Calculated properties

D019 YAl₃ | r2SCAN meta-GGA | yttrium 4d occupation number per atom 2.4 | centre of gravity of the occupied Y 4d states with respect to the Fermi energy -2.12 eV | aluminum 3p occupation number per atom 2.1 | centre of gravity of the occupied Al 3p states with respect to the Fermi energy -3.21 eV